ordered Hf0.5Zr0.5O2 (space group Pc, monoclinic), Ga_Hf–La_Zr pair, polar orthorhombic phase, Hf and Zr in alternate (001) planes, charge -1, spin 1/2, about C1 symmetry, nucleus: La with 8 O at 2.32 to 2.78 Å, part of the defect, 4.43 Å from the atom with the most spin by HSE (remark: this charge is never the stable one; the isotropic part lacks core polarization) -> principal ¹³⁹La hyperfine coupling of smallest magnitude 36.2 MHz, principal ¹³⁹La hyperfine coupling of second-largest magnitude 36.6 MHz, largest-magnitude principal value of the ¹³⁹La hyperfine tensor 105 MHz